Computed values

Crystal  Symmetry  Case  Method  Remark  Result
tetragonal Zn2RhY3  P4/mmm  -  r2SCAN  -  density of states N(E) averaged over approximately E_F ± 0.2 eV 0.636 states/eV per atom
orthorhombic Cu2GeSe3  Imm2  +0.5% (001) biaxial strain  r2SCAN+D3(BJ)  -  density of states N(E) averaged over approximately E_F ± 0.2 eV 0.131 states/eV per atom
orthorhombic TiTaCN  Pmn21  -  optB88-vdW  -  density of states N(E) averaged over approximately E_F ± 0.2 eV 0.294 states/eV per atom
monoclinic InCu2  C2/c  -  r2SCAN  -  density of states N(E) averaged over approximately E_F ± 0.2 eV 0.271 states/eV per atom
ScAlRh2  Fm-3m  -  rev-vdW-DF2  -  density of states N(E) averaged over approximately E_F ± 0.2 eV 0.150 states/eV per atom; average Fermi velocity 4.694 10⁵ m/s
tetragonal InAu3  P4/mmm  -  vdW-DF-cx  -  density of states N(E) averaged over approximately E_F ± 0.2 eV 0.368 states/eV per atom; average Fermi velocity 10.01 10⁵ m/s
tetragonal AgLaZnCa  P4mm  -  r2SCAN+SOC  -  density of states N(E) averaged over approximately E_F ± 0.2 eV 0.781 states/eV per atom
rhombohedral PdRu  R-3m  -  LDA  -  density of states N(E) averaged over approximately E_F ± 0.2 eV 1.341 states/eV per atom; average Fermi velocity 4.065 10⁵ m/s; direction-averaged Drude plasma frequency 7.725 eV; bare in-plane plasma frequency ω_p,ab 7.668 eV; ω_p ∥ c 7.836 eV; ρ_0λ averaged over transport directions 4.623 10⁻¹⁶ Ω m²
HfNb5Pd2  Immm  +2% biaxial strain in the (100) plane, other dimensions held  PBEsol  -  density of states N(E) averaged over approximately E_F ± 0.2 eV 1.086 states/eV per atom; strain energy E_s 15.78 meV/atom; mean in-plane stress (negative in compression) 7.003 GPa
SrIr2As2  I4/mmm  on the lattice of SrNi2As2  HSE06  doubtful: it relaxed to a cell whose proportions differ from the given one's by over 8%  density of states N(E) averaged over approximately E_F ± 0.2 eV 0.581 states/eV per atom
Fe2RuIn3  P4/mmm  -  PBEsol  -  density of states N(E) averaged over approximately E_F ± 0.2 eV 1.095 states/eV per atom; spin polarization P close to the Fermi level -65.18 %; Hill-averaged shear modulus G_H 47.17 GPa; modulus of elasticity (Hill average) 125.5 GPa; elastic constant C11 136.0 GPa; elastic constant C12 97.58 GPa
monoclinic ReW2S5Te  Cm  -  rVV10  -  density of states N(E) averaged over approximately E_F ± 0.2 eV 0.573 states/eV per atom
YAg2Al  P63/mmc  -  HSE06  -  density of states N(E) averaged over approximately E_F ± 0.2 eV 0.464 states/eV per atom
tetragonal AlZn3Pt4  I4/mmm  -  PBEsol  -  density of states N(E) averaged over approximately E_F ± 0.2 eV 0.213 states/eV per atom; Hill-averaged shear modulus G_H 80.57 GPa; modulus of elasticity (Hill average) 213.6 GPa; elastic constant C11 295.5 GPa; elastic constant C12 165.2 GPa; elastic constant C13 163.8 GPa
tetragonal Hf2Si2TeSe  P4mm  -  sX-LDA  -  density of states N(E) averaged over approximately E_F ± 0.2 eV 0.077 states/eV per atom
monoclinic RhV  P2/m  -1% (001) biaxial strain  vdW-DF3-opt2  -  density of states N(E) averaged over approximately E_F ± 0.2 eV 0.724 states/eV per atom; strain energy E_s 3.990 meV/atom; mean in-plane stress (negative in compression) -4.801 GPa
rhombohedral Au3BaSi  R3m  -  PBEsol+SOC  -  density of states N(E) averaged over approximately E_F ± 0.2 eV 0.326 states/eV per atom
tetragonal PdSrSi3  I4mm  -  AM05  -  density of states N(E) averaged over approximately E_F ± 0.2 eV 0.323 states/eV per atom
TaTi2SiC4  P3m1  -  PBEsol  -  density of states N(E) averaged over approximately E_F ± 0.2 eV 0.288 states/eV per atom; Hill-averaged shear modulus G_H 60.65 GPa; modulus of elasticity (Hill average) 164.5 GPa; elastic constant C11 299.1 GPa; elastic constant C12 131.9 GPa; elastic constant C13 140.2 GPa
hexagonal SnZnCa  P63mc  -  PBEsol  -  density of states N(E) averaged over approximately E_F ± 0.2 eV 0.121 states/eV per atom
tetragonal Cr7Ta  I4/mmm  -  LDA  -  density of states N(E) averaged over approximately E_F ± 0.2 eV 0.653 states/eV per atom
IrO2  P42/mnm  -  PBEsol  -  density of states N(E) averaged over approximately E_F ± 0.2 eV 0.474 states/eV per atom; direction-averaged Drude plasma frequency 3.927 eV; bare in-plane plasma frequency ω_p,ab 4.224 eV; ω_p ∥ c 3.251 eV; ρ_0λ averaged over transport directions 11.97 10⁻¹⁶ Ω m²; ρλ perpendicular to the c-axis 10.77 10⁻¹⁶ Ω m²
tetragonal BiZrSc  P4/nmm  -  r2SCAN  -  density of states N(E) averaged over approximately E_F ± 0.2 eV 0.861 states/eV per atom; Hill-averaged shear modulus G_H 32.79 GPa; modulus of elasticity (Hill average) 86.65 GPa; elastic constant C11 100.1 GPa; elastic constant C12 66.37 GPa; elastic constant C13 62.31 GPa
TaVW2  Imm2  on the lattice of TaNbW2  r2SCAN  -  density of states N(E) averaged over approximately E_F ± 0.2 eV 0.858 states/eV per atom; average Fermi velocity 4.398 10⁵ m/s; direction-averaged Drude plasma frequency 5.829 eV; ρ_0λ averaged over transport directions 8.121 10⁻¹⁶ Ω m²
NbW4  I4/m  -  r2SCAN+SOC  -  density of states N(E) averaged over approximately E_F ± 0.2 eV 0.365 states/eV per atom
tetragonal PbMgSSe  P4/mmm  using the MgCdSSe cell parameters  revTPSS  -  density of states N(E) averaged over approximately E_F ± 0.2 eV 0.028 states/eV per atom
tetragonal In2Au2Lu  I4/mmm  -  MS2  doubtful  density of states N(E) averaged over approximately E_F ± 0.2 eV 0.438 states/eV per atom
monoclinic HfSi4C5  Cm  using the GeSi4C5 cell parameters  LDA  -  density of states N(E) averaged over approximately E_F ± 0.2 eV 0.254 states/eV per atom
trigonal RhBaSiO6  P312  -  MN15-L  -  density of states N(E) averaged over approximately E_F ± 0.2 eV 0.240 states/eV per atom; spin polarization P close to the Fermi level 50.98 %; largest local magnetic moment (spin contribution) 1.448 μ_B
tetragonal CrTi2Mg  P4/mmm  using the MgTi2Mo cell parameters  HISS  -  density of states N(E) averaged over approximately E_F ± 0.2 eV 0.265 states/eV per atom; average Fermi velocity 2.066 10⁵ m/s
hexagonal InTi4O2S  P-6m2  -  LDA (VWN)  doubtful: the average over energy may be far from the value at the Fermi level itself, and can even change the other way  density of states N(E) averaged over approximately E_F ± 0.2 eV 0.665 states/eV per atom
hexagonal Cu3Ir2Pt  P-6m2  +1.5% (0001) biaxial strain  r2SCAN+SOC  -  density of states N(E) averaged over approximately E_F ± 0.2 eV 1.016 states/eV per atom; strain energy E_s 9.133 meV/atom; mean in-plane stress (negative in compression) 6.699 GPa